r²SCAN+rVV10 run on a-AlN, reaction Al-N + HF → Al-F + H-N of one molecule with one Al-N bond, at one 1.86 Å bond picked for a low product, with the attacked Al bonded to 4 N, and the leaving N to 4 Al at angles of 94°, 101° and 139° to the bond, in the product (remark: a learned potential made the glass; other bonds change too; the molecule falls apart with no barrier; the attacked bond doesn't fully break) finished: Al(attacked)–N(leaving) distance = 1.96 Å, separation between the Al under attack and the incoming molecule's F = 1.89 Å, d(F_molecule–H_transferred) = 3.30 Å, leaving N–transferred H separation = 1.03 Å